crystal & space group & system & functional & d$_{NN}$(Ce–N) at q = -1 [angstrom] & Ce dopant offset from the lattice site at q = -1 [angstrom] & d$_{NN}$(Ce–N) at q = -2 [angstrom] & Ce dopant offset from the lattice site at q = -2 [angstrom] \\
\hline
Al7 B1 N8 & Cm & Al-site Ce, chemically ordered alloy, 4b site, 4 N neighbors, mean bond length 1.90 Å & DD-RSH-CAM & 2.25 & 0.28 & 2.26 & 0.29 \\